compound, symmetry, case, method, remark, result
monoclinic ordered In0.2Ga0.8As0.4Sb0.6, No. 8, -, r²SCAN, -, a 7.388 Å; lattice constant b 21.35 Å; lattice constant c 4.255 Å
orthorhombic tantalum pentoxide (Ta2O5), No. 59, "Sn-for-Ta substitution, 25% Sn substitution", r²SCAN, -, a 3.857 Å; lattice constant b 13.19 Å; lattice constant c 3.880 Å; average distance from the dopant site to its 6 nearest neighbors 2.050 Å; atomic volume change ΔΩ/Ω0 2.047 %
TaMoN, R3m, -, r²SCAN, -, a 2.933 Å; lattice constant c 15.29 Å; ρ 12.73 g/cm3; nearest-neighbor distance averaged over all atoms 2.155 Å; shortest interatomic distance 2.140 Å
rhombohedral LaSAt, No. 166, -, r²SCAN+D3(BJ), -, a 4.734 Å; lattice constant c 33.85 Å
MgZnO2, Pm, -, r²SCAN, -, a 5.153 Å; lattice constant b 6.511 Å; lattice constant c 5.637 Å
Pb3Sn2S3Te2, Cm, -, r²SCAN, -, a 14.25 Å; lattice constant b 4.327 Å; lattice constant c 11.04 Å
orthorhombic MoTiW2S8, No. 25, "P-for-S substitution (next to 2 Mo and 1 W), 1/32 substitution", r²SCAN+D3(BJ), -, a 3.201 Å; lattice constant b 12.15 Å; lattice constant c 5.589 Å; average distance from the dopant site to its 3 nearest neighbors 2.410 Å; atomic volume change ΔΩ/Ω0 -0.098 %
monoclinic AuRbO2, No. 11, -, HSE, doubtful: two programs disagree under PBEsol, a 4.794 Å
trigonal tantalum disilicide (TaSi2), No. 153, "Cu-for-Ta substitution, 1/9 substitution", r²SCAN, -, a 4.752 Å; lattice constant c 6.586 Å; average distance from the dopant site to its 10 nearest neighbors 2.673 Å; atomic volume change ΔΩ/Ω0 -0.313 %
CuAlSe2, P42/m, "Zn substituting for Cu, 1 in 8", HSE, -, a 6.183 Å; lattice constant c 6.163 Å; atomic volume change ΔΩ/Ω0 2.287 %
monoclinic Sn3Zr2S7Se3, No. 8, -, HSE06+D3, -, a 22.87 Å; lattice constant b 3.696 Å; lattice constant c 8.927 Å; ρ 4.524 g/cm3; nearest-neighbor distance averaged over all atoms 2.574 Å; lattice parameter β (conventional cell) 103.3 degrees
monoclinic LiSb3O8, No. 14, "Zn-for-Li substitution, 1/4 substitution", r²SCAN, -, a 5.656 Å; lattice constant b 4.733 Å; lattice constant c 10.39 Å; average distance from the dopant site to its 6 nearest neighbors 2.093 Å; atomic volume change ΔΩ/Ω0 1.648 %
MgZn3SSe3, Cm, -, r²SCAN, -, a 14.79 Å; lattice constant b 4.011 Å; lattice constant c 6.943 Å
orthorhombic ordered CuIn0.5Al0.5O2, No. 44, "Mg-for-Al substitution, 1/4 substitution", r²SCAN, -, a 3.100 Å; lattice constant b 22.77 Å; lattice constant c 5.415 Å; average distance from the dopant site to its 6 nearest neighbors 2.093 Å; atomic volume change ΔΩ/Ω0 1.567 %
monoclinic AuAgTe, No. 12, "Ca-for-Ag substitution, 1/8 substitution", GGA-PBEsol, -, a 7.423 Å; lattice constant b 5.764 Å; lattice constant c 6.615 Å; average distance from the dopant site to its 8 nearest neighbors 3.134 Å; atomic volume change ΔΩ/Ω0 0.806 %
rhombohedral GaMo2C, No. 160, "Mn-for-Mo substitution (site 1 of 2), 7.14% Mn substitution", GGA-PBEsol, -, a 3.001 Å; lattice constant c 19.71 Å; average distance from the dopant site to its 3 nearest neighbors 1.998 Å; atomic volume change ΔΩ/Ω0 -0.855 %
hexagonal barium aluminate (BaAl2O4), No. 182, "As-for-O substitution (5-fold site), 12.5% As substitution", HSE, -, a 5.355 Å; lattice constant c 9.847 Å; average distance from the dopant site to its 2 nearest neighbors 2.513 Å; atomic volume change ΔΩ/Ω0 16.57 %
hexagonal GaZnZr4C2, No. 187, "Nb-for-Zr substitution (site 1 of 2), 1/16 substitution", r²SCAN, -, a 3.314 Å; lattice constant c 14.18 Å; average distance from the dopant site to its 3 nearest neighbors 2.184 Å; atomic volume change ΔΩ/Ω0 -1.093 %
monoclinic HgSn2Pb2S5, No. 8, -, HSE, -, a 7.364 Å; lattice constant b 4.210 Å; lattice constant c 16.79 Å; ρ 6.464 g/cm3; nearest-neighbor distance averaged over all atoms 2.642 Å; lattice parameter β (conventional cell) 91.62 degrees
tetragonal Sn8Pd23Al, No. 123, -, r²SCAN, -, a 8.075 Å; lattice constant c 7.866 Å
tetragonal Pd6PtRh, No. 123, "Co-for-Pd substitution (next to 8 Pd, 2 Pt and 2 Rh), 1/24 substitution", GGA-PBEsol, -, a 3.856 Å; lattice constant c 7.730 Å; average distance from the dopant site to its 12 nearest neighbors 2.690 Å; atomic volume change ΔΩ/Ω0 -0.598 %
phi-In2Ag, -, "Al-for-Ag substitution, 1/8 substitution", r²SCAN, "doubtful: the k-mesh, or the interpolation on it, may be too coarse", a 6.885 Å; lattice constant c 5.688 Å
hexagonal Sn5Cu6Au, No. 187, -, r²SCAN, -, a 4.092 Å; lattice constant c 15.05 Å
monoclinic Ga2Ba6O, No. 14, "La-for-Ba substitution (site 1 of 3), 1/24 substitution", r²SCAN, -, a 7.750 Å; lattice constant b 8.151 Å; lattice constant c 13.38 Å; avg. dopant–NN distance 2.273 Å; atomic volume change ΔΩ/Ω0 -1.406 %
MnP-type palladium monosilicide, -, "Ge-for-Pd substitution, 1/16 substitution", r²SCAN, -, a 5.555 Å; lattice constant b 3.502 Å; lattice constant c 6.173 Å; average distance from the dopant site to its 10 nearest neighbors 2.761 Å; atomic volume change ΔΩ/Ω0 1.709 %
orthorhombic NiFeB, No. 62, -, GGA-PBEsol, -, a 5.393 Å; lattice constant b 3.112 Å; lattice constant c 6.278 Å
cubic Ni7Pd, No. 225, "Au-for-Pd substitution, 1/4 substitution", GGA-PBEsol, -, a 7.073 Å; average distance from the dopant site to its 12 nearest neighbors 2.522 Å; atomic volume change ΔΩ/Ω0 0.683 %
rhombohedral Ni4Pd2Co, No. 160, "Ag-for-Pd substitution (next to 3 Co, 3 Ni and 6 Pd), 12.5% Ag substitution", GGA-PBEsol, -, a 2.580 Å; lattice constant c 43.22 Å; average distance from the dopant site to its 12 nearest neighbors 2.616 Å; atomic volume change ΔΩ/Ω0 0.565 %
tetragonal AgPdBaSb2, No. 129, -, r²SCAN, -, a 4.810 Å; lattice constant c 11.13 Å
In3GaAl2N6, R3, -, HSE, -, a 5.757 Å; lattice constant c 16.34 Å
trigonal Al3In3NP5, No. 156, "Si-for-Al substitution (site 1 of 3), 1/9 substitution", r²SCAN, -, a 3.906 Å; lattice constant c 19.28 Å; average distance from the dopant site to its 4 nearest neighbors 2.294 Å; atomic volume change ΔΩ/Ω0 -0.245 %
tetragonal AuIrTi4, No. 123, -, r²SCAN, -, a 3.036 Å; lattice constant c 10.54 Å; ρ 9.922 g/cm3; nearest-neighbor distance averaged over all atoms 2.749 Å; average bond length from Au to its 12 closest atoms 2.908 Å